First-principles data

| Formula | Case | Theory | Remark | Result |
|---|---|---|---|---|
| substitutional Cl on the O site in amorphous Ga-Zn-O (Ga:Zn = 5:1) | per-site values, averaged | DD-PBE0 + transition-state theory with r2SCAN prefactors | a learned potential made the glass; not checked against measurements; a lower hop is often missed; one hop doesn't show how mobile it is | log10 k<sub>hop</sub> for Cl relocating by its lowest-barrier hop, k in s⁻¹, q = +1, 100 °C -9.4; log10 k<sub>hop</sub> for Cl relocating by its lowest-barrier hop, k in s⁻¹, q = +1, 250 °C -3.0; log10 k<sub>hop</sub> for Cl relocating by its lowest-barrier hop, k in s⁻¹, q = +1, 400 °C 0.6 |
| interstitial H in amorphous In-Mg oxide (In:Mg = 5:1) | mean over sites | DD-PBE0 + transition-state theory with r2SCAN prefactors | a learned potential made the glass; not checked against measurements; leaves out hops that are too fast for the theory, which lowers the mean | log₁₀ Γ (Γ in s⁻¹), minimum-barrier O-to-O proton hop, charge +1, T = 400 °C 8.8 |
| interstitial H<sub>2</sub> molecule in amorphous In-Ga-Zn oxide (In:Ga:Zn = 5:1:3) | sites beside voids, averaged | HISS + transition-state theory with r2SCAN prefactors | a learned potential made the glass; not checked against measurements | lg of the lowest-barrier H<sub>2</sub> hop rate in s⁻¹ at 100 °C and charge 0 -2.7; lg of the lowest-barrier H<sub>2</sub> hop rate in s⁻¹ at 250 °C and charge 0 1.6; lg of the lowest-barrier H<sub>2</sub> hop rate in s⁻¹ at 400 °C and charge 0 4.0 |
| interstitial H in amorphous SnO2 | mean over sites | r2SCAN + transition-state theory | a learned potential made the glass; not checked against measurements; only 6 of 18 sites gave a value; in r2SCAN it would probably ionise first at some sites | log10(rate/s⁻¹) at T = 100 °C, metal-bound H hopping to another metal by the lowest-barrier path, charge -1 2.2; log10(rate/s⁻¹) at T = 250 °C, metal-bound H hopping to another metal by the lowest-barrier path, charge -1 5.2; log10(rate/s⁻¹) at T = 400 °C, metal-bound H hopping to another metal by the lowest-barrier path, charge -1 6.8 |